Simulation summary

RhCu5 (space group R32) by RPA@r2SCAN → formation energy 0.01 eV/atom
MgSiCo2 (space group Fm-3m) by r²SCAN → formation energy -0.24 eV/atom